Computed values

compound; symmetry; functional; remark; result
VU2Ba3S9; #164; r2SCAN+rVV10; has imaginary modes; "most imaginary phonon frequency -83 cm-1; highest phonon frequency 430 cm-1; highest longitudinal phonon frequency at gamma 430 cm-1"
Cr4Nb2Si5; #72; r²SCAN; has imaginary modes; "most imaginary phonon frequency -104 cm-1; highest phonon frequency 517 cm-1"
ZnHg2O3; #36; r²SCAN; has imaginary modes; most imaginary phonon frequency -12 cm-1
BaGdO3; Imma; r²SCAN; has imaginary modes; most imaginary phonon frequency -24 cm-1
P4ON6; #58; r²SCAN; has imaginary modes; "most imaginary phonon frequency -42 cm-1; highest phonon frequency 1498 cm-1; highest longitudinal phonon frequency at gamma 1498 cm-1"
bismuth orthoniobate; #15; r²SCAN; has imaginary modes; "most imaginary phonon frequency -173 cm-1; highest phonon frequency 870 cm-1"
Zr2Ir; I4/mcm; r²SCAN; has imaginary modes; "most imaginary phonon frequency -52 cm-1; highest phonon frequency 239 cm-1"
W2O3I4; #10; r2SCAN+U+rVV10; has imaginary modes; most imaginary phonon frequency -45 cm-1
calcium hafnium oxide; #127; r²SCAN; has imaginary modes; "most imaginary phonon frequency -182 cm-1; highest phonon frequency 849 cm-1; highest longitudinal phonon frequency at gamma 794 cm-1"
PtBaS3; #194; r²SCAN; has imaginary modes; "most imaginary phonon frequency -48 cm-1; highest phonon frequency 366 cm-1"
Cu5F8; #12; r²SCAN; has imaginary modes; most imaginary phonon frequency -45 cm-1
K3SmP2O8; #11; r²SCAN; has imaginary modes; "most imaginary phonon frequency -39 cm-1; highest phonon frequency 1126 cm-1; highest longitudinal phonon frequency at gamma 1126 cm-1"
MgCaBaF6; #163; r²SCAN; has imaginary modes; "most imaginary phonon frequency -27 cm-1; highest phonon frequency 512 cm-1; highest longitudinal phonon frequency at gamma 512 cm-1"
TiLa4O4Se4; #12; r²SCAN; has imaginary modes; "most imaginary phonon frequency -112 cm-1; highest phonon frequency 617 cm-1; highest longitudinal phonon frequency at gamma 611 cm-1"
NbBa3O6; #1; r²SCAN; has imaginary modes; "most imaginary phonon frequency -12 cm-1; highest phonon frequency 740 cm-1; highest longitudinal phonon frequency at gamma 738 cm-1"
calcium tin oxide; #74; r²SCAN; has imaginary modes; "most imaginary phonon frequency -135 cm-1; highest phonon frequency 766 cm-1; highest longitudinal phonon frequency at gamma 766 cm-1"
ZrMnSr2O6; #225; r2SCAN+U; has imaginary modes; "most imaginary phonon frequency -91 cm-1; highest phonon frequency 830 cm-1"
In3CuSc5; #193; r²SCAN; has imaginary modes; "most imaginary phonon frequency -72 cm-1; highest phonon frequency 258 cm-1"
zirconium diphosphate; #58; r²SCAN; has imaginary modes; "most imaginary phonon frequency -82 cm-1; highest phonon frequency 1297 cm-1"
YBa2F7; #15; r²SCAN; has imaginary modes; "most imaginary phonon frequency -17 cm-1; highest phonon frequency 438 cm-1; highest longitudinal phonon frequency at gamma 438 cm-1"
Rb2CsSb2Cl9; #164; r2SCAN+rVV10; has imaginary modes; "most imaginary phonon frequency -33 cm-1; highest phonon frequency 307 cm-1"
CuYBaTeSe2; #63; r2SCAN+rVV10; has imaginary modes; "most imaginary phonon frequency -25 cm-1; highest phonon frequency 215 cm-1; highest longitudinal phonon frequency at gamma 215 cm-1"
AgSeF5; #9; r²SCAN; has imaginary modes; "most imaginary phonon frequency -14 cm-1; highest phonon frequency 686 cm-1; highest longitudinal phonon frequency at gamma 686 cm-1"
MoUIn2O8; #65; r2SCAN+U; has imaginary modes; "most imaginary phonon frequency -383 cm-1; highest phonon frequency 752 cm-1"